RbAgPaTe3 (P2_1/m, no. 11) / r2SCAN+rVV10 / hull distance: 30 meV atom⁻¹ / atomization energy per atom: 4.03 eV atom⁻¹ / crystal density: 6.24 g/cm3 / heat of formation with spin-orbit effects included: -0.960 eV atom⁻¹
SrCo3Ga2 (P6/mmm, no. 191) / r2SCAN / mean Bader effective charge Q_B of Sr: 1.30 e / mean Bader effective charge Q_B of Co: -0.32 e / mean Bader effective charge Q_B of Ga: -0.17 e
Mn22GeC6 (P-1, no. 2) / r2SCAN / Fermi-level density of states: 0.59 per eV per atom
YbCmO4 (R-3m) / r2SCAN / imaginary part of the interband dielectric function at 0.5 eV: 30 / imaginary part of the interband dielectric function at 0.75 eV: 14 / imaginary part of the interband dielectric function at 1 eV: 6.2 / imaginary part of the interband dielectric function at 1.25 eV: 4.1 / imaginary part of the interband dielectric function at 1.5 eV: 4.1 / imaginary part of the interband dielectric function at 2 eV: 4.4